TiSi (titanium monosilicide) in #65, +0.8% (010) biaxial strain
functional: DFT-PBEsol
longest distance from Si to its first shell of neighbours: 2.787 Å
strain normal to the (010) plane: -1.050 %

Ni2CoSi6 in #71, -0.5% (001) biaxial strain
functional: DFT-PBEsol
longest distance from Si to its first shell of neighbours: 2.327 Å
strain normal to the (001) plane: 0.370 %

ordered Ge0.75Si0.25O2 in #5, -1% (001) biaxial strain
functional: DFT-r2SCAN
longest distance from Si to its first shell of neighbours: 1.623 Å
strain normal to the (001) plane: 0.393 %

WMo3Si8 in C2/m, -1.6% biaxial strain in the (001) plane
functional: DFT-r2SCAN
longest distance from Si to its first shell of neighbours: 2.624 Å
strain normal to the (001) plane: 0.729 %

MoTi3Si8 in #21, -0.5% (001) biaxial strain
functional: DFT-PBEsol
longest distance from Si to its first shell of neighbours: 3.184 Å
strain normal to the (001) plane: 0.179 %

ordered PtGe0.5Si0.5 in #31, -1.5% (001) biaxial strain
functional: DFT-PBE
longest distance from Si to its first shell of neighbours: 2.612 Å
strain normal to the (001) plane: 1.559 %

MoW2Si6 in #21, -1.2% (100) biaxial strain
functional: DFT-PBEsol
longest distance from Si to its first shell of neighbours: 2.671 Å
strain normal to the (100) plane: 0.614 %

HfNiSi2 in Pmm2, at 5 GPa
functional: DFT-PBEsol
longest distance from Si to its first shell of neighbours: 2.973 Å
change in volume: -3.243 %

orthorhombic NiTiSi in #62, -1.5% (010) biaxial strain
functional: DFT-PBEsol
longest distance from Si to its first shell of neighbours: 2.608 Å
strain normal to the (010) plane: 1.397 %

MgSiO3 (magnesium metasilicate) in #12, -3% (100) biaxial strain
functional: DFT (LDA)
longest distance from Si to its first shell of neighbours: 1.677 Å
strain normal to the (100) plane: 3.247 %

VTiSi4 in #38, uniaxial strain ε = -3% along [001]
functional: DFT-PBE
longest distance from Si to its first shell of neighbours: 2.968 Å
mean transverse strain: 0.639 %

Ti7NiSi8 in Cm, -4.5% biaxial strain in the (001) plane
functional: DFT-PBE
longest distance from Si to its first shell of neighbours: 3.219 Å
strain normal to the (001) plane: 5.873 %

TiTaSiGe in Pmmm
functional: DFT-PBE
longest distance from Si to its first shell of neighbours: 3.028 Å

PdPt3Ge2Si2 in #6, at p = 8 GPa
functional: DFT-r2SCAN
longest distance from Si to its first shell of neighbours: 2.579 Å
change in volume: -4.252 %

Si2CN4 in #41
functional: DFT-PBE
longest distance from Si to its first shell of neighbours: 1.742 Å

NiRuSi2 in #4, +0.8% (100) biaxial strain
functional: DFT (LDA)
longest distance from Si to its first shell of neighbours: 2.926 Å
strain normal to the (100) plane: -0.734 %

Ti3WSi4 in #6, uniaxial strain ε = -1% along [100]
functional: DFT-PBEsol
longest distance from Si to its first shell of neighbours: 2.711 Å
mean transverse strain: 0.274 %

Pd3Pt4CoSi8 in #6, uniaxial strain ε = +2.4% along [100]
functional: DFT-r2SCAN
longest distance from Si to its first shell of neighbours: 2.832 Å
mean transverse strain: -0.771 %

SnMg4GeSi2O12 in #1, +1% (100) biaxial strain
functional: DFT-PBEsol
longest distance from Si to its first shell of neighbours: 1.676 Å
strain normal to the (100) plane: -0.845 %

ordered Sn0.5Si2.5C in #8, +3% (001) biaxial strain
functional: DFT-r2SCAN
longest distance from Si to its first shell of neighbours: 2.433 Å
strain normal to the (001) plane: -1.847 %

Sn2Si3 in Imm2
functional: DFT-PBEsol
longest distance from Si to its first shell of neighbours: 2.599 Å

PdPtSi2 in #31, +2.4% (100) biaxial strain
functional: DFT-PBEsol
longest distance from Si to its first shell of neighbours: 2.828 Å
strain normal to the (100) plane: -3.121 %

NiCoSi2 in #4, uniaxial strain ε = -1% along [001]
functional: DFT-PBE
longest distance from Si to its first shell of neighbours: 2.790 Å
mean transverse strain: 0.336 %

orthorhombic nickel monosilicide in #62, -0.8% (001) biaxial strain
functional: DFT-PBEsol
longest distance from Si to its first shell of neighbours: 2.638 Å
strain normal to the (001) plane: 0.908 %

WGeSi in #72, uniaxial strain ε = +2.4% along [010]
functional: DFT-r2SCAN
longest distance from Si to its first shell of neighbours: 2.779 Å
mean transverse strain: -0.295 %

NiPt5Si3 in #38, -1% (001) biaxial strain
functional: DFT-PBEsol
longest distance from Si to its first shell of neighbours: 2.673 Å
strain normal to the (001) plane: 1.557 %

Sn4Ge3Si5 in Cm, at 6 GPa
functional: DFT-PBEsol
longest distance from Si to its first shell of neighbours: 2.568 Å
change in volume: -8.085 %

ordered NiGe0.5Si0.5 in #4, -2.4% (001) biaxial strain
functional: DFT-PBEsol
longest distance from Si to its first shell of neighbours: 2.982 Å
strain normal to the (001) plane: 4.147 %

SnGe2SiO8 in P2/m, -1% biaxial strain in the (001) plane
functional: DFT-PBEsol
longest distance from Si to its first shell of neighbours: 1.840 Å
strain normal to the (001) plane: 1.133 %

Ti2HfSiO8 in #12, +2% (001) biaxial strain
functional: DFT-PBE
longest distance from Si to its first shell of neighbours: 1.925 Å
strain normal to the (001) plane: -2.133 %

SiO2 in Pna21, -1.5% biaxial strain in the (001) plane
functional: DFT-PBE
longest distance from Si to its first shell of neighbours: 1.628 Å
strain normal to the (001) plane: 0.157 %

orthorhombic PtSi in Pnma, +1% uniaxial strain along [100]
functional: DFT-PBE
longest distance from Si to its first shell of neighbours: 2.895 Å
mean transverse strain: -0.307 %